sX-LDA gives SiSn in Pmma, #51 a calculated bandgap energy of 0.0 eV.
DFT-HSE06 gives MnIr7 in Fm-3m (remark: not the ground state) a DOS within ~0.2 eV of E_F of 0.640 states/eV per atom, a spin polarization around the Fermi energy of 8.76 % and a largest atomic spin magnetic moment of 4.297 μ_B.